Computed values

Within transition-state theory on rev-vdW-DF2//r2SCAN+rVV10 (no better than guessing on published processes), the initial uptake of (cyclopentadienyl)tris(dimethylamido)hafnium after the inhibitor 2,2,6,6-tetramethyl-3,5-heptanedione (enol) (100 Pa; a layer with a one-molecule gap in each cell wherever it stays) on clean W(110) vs. amorphous SiO2 with 4.1 OH/nm² (under 10 Pa of precursor) (remark: this method missed its lab check on sticking probabilities; first steps on ideal surfaces, not a film's selectivity; one patch of a glass that a learned potential made; the slab has a lower form; this approach missed its lab check on selectivity; uptake on SiO2 is rough; uptake on W(110) may be too high) is found to have a log10[uptake rate on W(110) / uptake rate on SiO2] at 150 °C of 0.0, a log10[uptake rate on W(110) / uptake rate on SiO2] at 250 °C of 0.0 and a log10[uptake rate on W(110) / uptake rate on SiO2] at 350 °C of 0.0.